Computed values

Formula	Space group	System	Method	Result
TaReS2Te2	P-6m2	-	r²SCAN+rVV10	density of states within about 0.2 eV of the Fermi energy 0.583 states/eV per atom
L10 AuCu	P4/mmm	+0.5% biaxial strain in the (001) plane	DFT (LDA)	density of states within about 0.2 eV of the Fermi energy 0.280 states/eV per atom; half-trace of the in-plane stress tensor (compression negative) 0.784 GPa